Ag2SbAlTe4 (space group I-4) was studied in r²SCAN+D3(BJ)-ATM, where its electron effective mass m* equals 0.54 m_0.